DFT results

We ran r²SCAN+rVV10 on the reaction Mo(NMe2)3* + H2 → MoH(NMe2)2* + HNMe2 on surface product of Mo(NMe2)4 + O-H* → O-Mo(NMe2)3* + NHMe2 on a-HfO$_2$ with 6.7 OH sites per square nanometer (simulation cell cross-section 1.19 nm²) (remark: one patch of a glass that a learned potential made; the precursor's own reaction is doubtful) and found that its d$_{TS}$(H–N) of the bond formed in the reaction is 1.39 angstrom, its d$_{TS}$(Mo–H) of the bond formed in the reaction is 1.96 angstrom, its transition-state distance of the cleaved H-H bond is 1.01 angstrom, its d$_{TS}$(Mo–N) of the bond cleaved in the reaction is 2.14 angstrom, its lower bound on the imaginary frequency of the transition state is 1184 1/cm and its zero-point energy of the transition state less that of the separated reactants is 0.12 eV.